r2SCAN+rVV10 gives tetragonal LiFeP(100) surface (space group #129) (slab thickness = 3.6 Å) (remark: doubtful: the average over energy may be far from the value at the Fermi level itself, and can even change the other way) a N(E) within ~0.2 eV of EF of 0.753 states/eV per atom.
DFT (LDA) gives MgCuAs (space group P4/nmm) a N(E) within ~0.2 eV of EF of 0.076 states/eV per atom.
DFT-PBEsol predicts that a (110)-cut slab of HfCoSi (roughly 8 angstroms thick, using the ordered phase's crystallographic axes) has a N(E) within ~0.2 eV of EF of 0.768 states/eV per atom and a highest spin moment of any atom of 0.000 μ_B.
AM05 gives a (110)-cut slab of GeNiSi (thickness ≈ 8 Å, Fe substituted for the outermost Si) a N(E) within ~0.2 eV of EF of 0.624 states/eV per atom, a spin polarization P close to the Fermi level of -25.50 % and a highest spin moment of any atom of 2.853 μ_B.
DFT-PBE gives orthorhombic InB2Sb3 (space group #44) a N(E) within ~0.2 eV of EF of 0.107 states/eV per atom.
WC gives the (110) surface of Ti2Ag (space group I4/mmm) (10.4 Å film) a N(E) within ~0.2 eV of EF of 1.512 states/eV per atom.
PBEsol+SOC predicts that hexagonal ScNb (space group #187) has a N(E) within ~0.2 eV of EF of 1.157 states/eV per atom and an average Fermi velocity of 2.876 10⁵ m/s.
rVV10 predicts that a sheet of HfTaSe2Te2 (space group Pm) (3 layers) has a N(E) within ~0.2 eV of EF of 0.492 states/eV per atom.
DFT-PBE predicts that orthorhombic MnP(001) surface (slab thickness = 5.9 Å) has a N(E) within ~0.2 eV of EF of 0.824 states/eV per atom, a spin polarization P close to the Fermi level of -37.22 % and a highest spin moment of any atom of 2.288 μ_B.
SCAN predicts that α-Zr(0001) surface (space group #194) (slab thickness = 15.4 Å) has a N(E) within ~0.2 eV of EF of 1.151 states/eV per atom.
DFT-r2SCAN predicts that hexagonal Ti (space group #191) has a N(E) within ~0.2 eV of EF of 0.806 states/eV per atom and an average Fermi velocity of 2.163 10⁵ m/s.
DFT-PBEsol predicts that LaCo2B2 (space group I4/mmm) has a N(E) within ~0.2 eV of EF of 0.428 states/eV per atom.
rVV10 predicts that tetragonal SnCuO2 (space group #99) (remark: doubtful) has a N(E) within ~0.2 eV of EF of 0.357 states/eV per atom.
DFT-PBEsol predicts that tetragonal TiCrN2(110) surface (space group #123) (slab thickness = 6.2 Å) has a N(E) within ~0.2 eV of EF of 0.584 states/eV per atom, a spin polarization P close to the Fermi level of 48.50 % and a highest spin moment of any atom of 2.336 μ_B.
DFT-PBEsol gives the (010) surface of TiGeSi (space group Fdd2) (8.6 Å film) a N(E) within ~0.2 eV of EF of 0.888 states/eV per atom.
DFT-PBE gives NiAs-type CrTe(10-10) surface (slab thickness = 14.3 Å) a N(E) within ~0.2 eV of EF of 0.478 states/eV per atom, a spin polarization P close to the Fermi level of 55.36 % and a highest spin moment of any atom of 3.725 μ_B.